compound, symmetry, system, method, remark, electron affinity [eV]
AsSe2, "C2/m, #12", "ultrathin sheet, 2-layer-thick film", HSE06+D3, doubtful, 3.88